formula & symmetry & system & theory & result \\
\hline
LaTiO2N & I2_12_12_1, orthorhombic & - & r²SCANh & formation energy per atom -3.03 eV per atom \\
CaNi2As2 & I4/mmm & (105) surface, no spin & r²SCAN+rVV10 & γ_surf 0.96 J m-2 \\
palladium indium arsenide (Pd4InAs) & Pmc2_1, orthorhombic & - & r2SCAN & bulk modulus B0 124 GPa \\
scandium sulfide (Sc2S3) & Fddd, orthorhombic & - & G0W0 from r²SCAN, before the exciton & calculated Eg (G0W0, no excitonic correction) 2.50 eV \\
cesium lithium chloride (Cs2LiCl3) & Cmcm, orthorhombic & - & r2SCAN & clamped-ion permittivity ε∞ computed with the r2SCAN functional 2.55 \\
Pa-Ru-Al compound PaRu2Al & P4/mmm, tetragonal & - & r2SCAN & G-modulus 56 GPa; modulus of elasticity in tension 153 GPa \\
tantalum cobalt boride (Ta2CoB2) & P4/mbm, tetragonal & (201) face & r2SCAN & r2SCAN E_ads(H2O, molecular) -1.08 eV \\
barium bismuth oxide (Ba8Bi4O17) & Cm, monoclinic & - & HSE06 & calculated minimum vertical gap between the valence and conduction bands 1.86 eV \\
Hg8Se7S & F-43m, cubic & - & r2SCAN & formation energy per atom -0.25 eV per atom \\
scandium titanium nitride (ScTi2N2) & P-3m1, trigonal & - & r²SCAN+rVV10 & net spin moment 0.00 μ_B/atom \\
La2Mn2O3Se2 & I4/mmm, tetragonal & - & r2SCAN & net spin moment 0.00 μ_B/atom \\
(111)-oriented L12 Ni3Pt surface & - & - & RPBE & hydrogen adsorption energy calculated with the RPBE functional -0.38 eV; E_ads of OH (RPBE) 0.13 eV; H adsorption energy minus OH adsorption energy (RPBE) -0.50 eV \\
(010)-oriented CrB-type LaGa surface & - & - & r2SCAN & WF 2.48 eV \\
V-W-Cr compound V2WCr & Immm, orthorhombic & - & r2SCAN & G-modulus 58 GPa; modulus of elasticity in tension 161 GPa \\
(100)-oriented half-Heusler YPtSb surface & - & - & r²SCAN+rVV10 & WF 3.80 eV \\
AuZn7Ge8As12P4 & P1, triclinic & - & r2SCAN & bulk modulus B0 73 GPa \\
niobium copper silicide (NbCuSi) & Pnma, orthorhombic & (013) face & r2SCAN & WF 4.44 eV \\
tantalum rhenium silicide (TaReSi) & Pnma, orthorhombic & - & r²SCAN+rVV10 & net spin moment 0.00 μ_B/atom \\
lead zirconium niobium oxide (Pb15Zr16NbO48) & P1, triclinic & - & HSE06 & calculated band gap 1.45 eV \\
GaAlSbAs & R3m, rhombohedral & oxygen at an interstitial site & the study of a defect (r²SCAN, against HSE06's band edges) & E_form (mid-gap Fermi level, growth conditions favoring the defect) 2.96 eV; formation energy of the interstitial with the Fermi level at midgap, referenced to the pure element -2.01 eV \\
Cs2SiS3 & C2/m, monoclinic & - & r2SCAN & conduction-band density of states effective mass 1.85 m₀; valence-band DOS effective mass 11.18 m₀; smallest vertical gap to the next band up among states near the conduction band edge 0.40 eV; smallest principal value of the conduction-band effective mass tensor 0.81 m₀; heaviest principal electron mass 2.82 m₀; abs(Ec↑ − Ec↓) 0.00 eV \\
La-Zn-Ga compound La2Zn7Ga & P-4m2, tetragonal & - & r2SCAN & average energy of a set of vacancies 1.33 eV \\
ZnAlAsS & R3m, rhombohedral & - & r2SCAN & net spin moment 0.00 μ_B/atom \\
nickel chromium telluride (Ni2CrTe3) & P2_1/m, monoclinic & - & r²SCAN+rVV10 & maximum local magnetic moment 2.95 μB; spontaneous magnetization 0.00 T; spin polarization ratio at the Fermi energy (absolute value) 0.00 %; magnetic energy difference ΔE = E_other − EFM (lowest-energy other order) -12 meV per magnetic atom \\